Calculated properties

- TlMnCl3 in Pnma: r2SCAN meta-GGA volume 24.9 Å³/atom